Calculated properties

Q: What does PBEsol give for GeSi5 [Imm2] (+1.2% shear strain between [100] and [001]) (remark: doubtful)?
A: The effective mass of electrons is 0.27 m0.

Task: estimate the PBE result for rhombohedral Zn3InGaO6 [R3m, No. 160].
Answer: lattice parameter along the a axis 3.378 Å, unit cell dimension c 42.36 Å, calculated density 5.672 g cm⁻³ and mean nearest-neighbor separation 2.013 Å

Q: What does HSE06@PBE give for orthorhombic In6P5As [C222, No. 21]?
A: The theoretical minimum direct energy gap is 0.863 eV.

Task: estimate the PBE result for monoclinic Si5GeP8 [Pm, No. 6].
Answer: volume 20.7 A^3/atom

Q: What does WC give for rhombohedral CdZnSn2O6 [R3, No. 146]?
A: The effective mass of electrons is 0.17 m0.

Task: estimate the SevenNet-0 (machine-learned potential) result for tetragonal ZrV2N3 [I4/mmm, No. 139].
Answer: lowest optical phonon frequency at Γ (imaginary shown as negative) 69.35 1/cm

Task: estimate the PW91 result for tetragonal HfZrO4 [I41/a, No. 88].
Answer: theoretical bandgap energy 4.30 eV

Q: What does PBE give for orthorhombic TiHf [Pmm2, No. 25] (in the unit cell of TiNb)?
A: The DOS near E_F (about ±0.2 eV) is 1.098 states/eV per atom.

Q: What does SevenNet-l3i5+D3(BJ) (machine-learned potential) give for orthorhombic SrCdAsI [Pmm2, No. 25] (remark: doubtful: it relaxed to a cell whose proportions differ from the given one's by over 8%)?
A: The VRH shear modulus G is 4.54 GPa, the modulus of elasticity (Hill average) is 12.77 GPa, the VRH Poisson's ratio is 0.408, the longitudinal sound velocity v_l (polycrystalline) is 2.634 km s⁻¹, the v_t (polycrystal) is 1.039 km s⁻¹ and the Debye temperature from elastic constants is 102.8 K.

Task: estimate the rev-vdW-DF2 result for corundum-type Cr2O3.
Answer: net magnetic moment μ 0.00 μB per atom

Q: What does rev-vdW-DF2 give for trigonal GeBi2Sb2Te7 [P3m1, No. 156] ((0001) biaxial strain, ε = -1%)?
A: The lattice parameter along the a axis is 4.304 Å, the unit cell dimension c is 24.08 Å, the calculated density is 6.996 g cm⁻³, the mean nearest-neighbor separation is 3.045 Å, the minimum first-shell coordination distance d_min of Sb is 3.022 Å and the longest Sb bond length in the first coordination shell is 3.191 Å.

Q: What does PBEsol give for hexagonal Zr4GaAlC2 [P-6m2, No. 187]?
A: The DOS near E_F (about ±0.2 eV) is 0.345 states/eV per atom.

Task: estimate the GLLB-SC result for trigonal Cs4Au6S5 [P31m, No. 157] (at 2 GPa).
Answer: theoretical minimum direct energy gap 4.438 eV

Task: estimate the PBE result for trigonal Zn4SSeTe2 [P3m1, No. 156].
Answer: formation energy per atom -0.55 eV/atom

Task: estimate the rev-vdW-DF2 result for trigonal TaAsF [P3m1, No. 156] (in the unit cell of TaPF).
Answer: theoretical bandgap energy 0.00 eV

Task: estimate the PET-OMat-S (machine-learned potential) result for orthorhombic W6Mo [Fmmm, No. 69].
Answer: formation energy per atom 0.00 eV/atom

Q: What does HSEsol give for double perovskite Ba2LuNbO6?
A: The theoretical minimum direct energy gap is 4.333 eV.

Task: estimate the PBE result for tetragonal Cr3SnO [P-4m2, No. 115].
Answer: DOS near E_F (about ±0.4 eV) 0.801 states/eV per atom and maximum site-projected spin moment 2.721 μB

Task: estimate the PBE result for monoclinic ZnGeO3 [C2/m, No. 12].
Answer: Debye temperature from elastic constants 452.9 K

Q: What does r2SCAN give for hexagonal KTlIn2C2 [P-6m2, No. 187]?
A: The volume is 21.8 A^3/atom.

Task: estimate the PBE result for 4H-ZnS (initial space group P63mc).
Answer: static dielectric constant κ 9.3
Experiment gives ZnS (phase not stated) a static permittivity of 8.3 (300 K).

Q: What does PBEsol give for tetragonal VMoN2 [P4/mmm, No. 123]?
A: The calculated density is 7.846 g cm⁻³, the mean nearest-neighbor separation is 2.092 Å, the lattice parameter along the a axis is 2.975 Å, the unit cell dimension c is 4.183 Å and the average nearest-neighbor distance at the 6-coordinate V site is 2.099 Å.

Task: estimate the rev-vdW-DF2 result for GeGa4Te7 [P-3m1].
Answer: volume 26.7 A^3/atom

Task: estimate the MACE-MPA-0 (machine-learned potential) result for monoclinic ScNbO4 [P21, No. 4].
Answer: bulk elastic modulus 192 GPa